DFT results

DFT-HSE06 run on wurtzite GaN, manganese–hydrogen defect pair (Mn_Ga–H_i), charge 0, spin 5/2, about C3v symmetry, nucleus: Ga with 4 N at 1.90 to 1.96 Å, 3.28 Å from the atom with the most spin, mean of 6 alike (remark: the isotropic part lacks core polarization) finished: isotropic hf interaction constant a of ⁶⁹Ga = 14.1 MHz, ⁶⁹Ga anisotropic hyperfine parameter b (A∥ = a + 2b) = 0.84 MHz
PBEsol on HSE06 geometries run on beta-Ga2O3, lithium–nitrogen defect pair (Li_Ga–N_O), charge 0, spin 1/2, on the O site with 3 Ga at a mean 1.91 Å and the Ga site with 6 O at a mean 2.00 Å, about C1 symmetry, nucleus: Ga with 3 O at 1.80 to 1.85 Å and 1 N at 1.94 Å, 1.94 Å from the atom with the most spin (remark: the isotropic part lacks core polarization) finished: isotropic hf interaction constant a of ⁶⁹Ga = -86.7 MHz, ⁶⁹Ga anisotropic hyperfine parameter b (A∥ = a + 2b) = 3.52 MHz
r2SCAN on HSE06 geometries run on zinc-blende GaAs (F-43m), N on As's site next to S on As's site, charge 0, spin 1/2, about Cs symmetry, nucleus: Ga with 4 As at 2.45 to 2.47 Å, 7.57 Å from the atom with the most spin (remark: this charge is never the stable one; probably depends on the cell's size; rough, as it's sensitive to the k-mesh; the isotropic part lacks core polarization; in a test radical the isotropic part was over 25% off the all-electron value) finished: isotropic hf interaction constant a of ⁶⁹Ga = 101 MHz, ⁶⁹Ga anisotropic hyperfine parameter b (A∥ = a + 2b) = 2.08 MHz
PBEsol on HSE06 geometries run on zincblende GaP, gallium-on-phosphorus antisite (Ga_P), charge 0, spin 1, about C3v symmetry, nucleus: Ga with 1 Ga at 2.35 Å and 3 P at 2.36 to 2.37 Å, 2.35 Å from the atom with the most spin (remark: the ground state is unsure; the isotropic part lacks core polarization) finished: isotropic hf interaction constant a of ⁶⁹Ga = -48.7 MHz, ⁶⁹Ga anisotropic hyperfine parameter b (A∥ = a + 2b) = -0.49 MHz